Calculated properties

Task: estimate the r²SCAN+SOC result for the point defect Au_i^× in Au1 Bi1 Cu5 Sn5 (P1, triclinic) (24-atom host supercell, chemical potentials taken from the elemental phases) (remark: doubtful: it includes the strain energy of another functional's geometry).
Answer: formation energy 0.54 eV

Q: What does HSE06 give for the point defect Va_Sr^× (site 2 of 2) in Ba1 Cu1 Sr2 (R3m, rhombohedral) (28-atom host supercell, chemical potentials taken from the elemental phases) (remark: doubtful: it includes the strain energy of another functional's geometry)?
A: The formation energy is 0.70 eV.

Q: What does OFR2 give for a neutral Al-on-Si antisite in La3PdAl3Si2 (P31m) (27-atom cell, from the pure elements) (remark: doubtful: it includes the strain energy of another functional's geometry)?
A: The formation energy is 0.57 eV.

Task: estimate the PET-OMAD-S (machine-learned potential) result for the point defect Zn_Te^× (site 2 of 5) in Se1 Te5 Zn6 (Pm, monoclinic) (24-atom host supercell, chemical potentials taken from the elemental phases).
Answer: formation energy 3.27 eV

Task: estimate the r²SCAN+SOC result for the point defect Ga_Cu^× in Cu1 Ga1 Pt2 (I4/mmm, tetragonal) (32-atom host supercell, chemical potentials taken from the elemental phases).
Answer: formation energy -0.41 eV

Q: What does HSE06 give for the point defect Sn_Ge^× (site 5 of 6) in ordered Sn0.3125Ge0.375Si0.3125 (P1, triclinic) (32-atom host supercell, chemical potentials taken from the elemental phases) (remark: doubtful: it includes the strain energy of another functional's geometry)?
A: The formation energy is 0.02 eV.

Q: What does PET-OMat-S (machine-learned potential) give for a neutral Sr interstitial in SrRh4Si3 (P4/mmm) (32-atom cell, from the pure elements)?
A: The formation energy is 4.61 eV.

Task: estimate the r²SCAN+D3(BJ)+SOC result for the point defect Va_In^× (12-fold site) in Au1 In4 Ir1 Sr2 (Amm2, orthorhombic) (32-atom host supercell, chemical potentials taken from the elemental phases) (remark: doubtful: it includes the strain energy of another functional's geometry).
Answer: formation energy 1.99 eV

Q: What does PET-OMat-S (machine-learned potential) give for the point defect Va_S^× (site 3 of 7) in ordered Mg0.125Zn0.875S0.875Te0.125 (P1, triclinic) (32-atom host supercell, chemical potentials taken from the elemental phases)?
A: The formation energy is 3.33 eV.

Q: What does PBEsol+D3(BJ) give for a neutral Te interstitial in KInTe2 (I4/mcm) (32-atom cell, from the pure elements) (remark: doubtful: it includes the strain energy of another functional's geometry)?
A: The formation energy is 0.91 eV.

Q: What does HSE06 give for a neutral Zn-on-Ru antisite in RuZnSn4 (I4/mcm) (24-atom cell, from the pure elements) (remark: doubtful: it includes the strain energy of another functional's geometry)?
A: The formation energy is 3.31 eV.

Task: estimate the SevenNet-0 (machine-learned potential) result for the point defect Va_O^× (site 8 of 8) in La3 Li1 O12 Ti4 (Cm, monoclinic) (40-atom host supercell, chemical potentials taken from the elemental phases).
Answer: formation energy 5.84 eV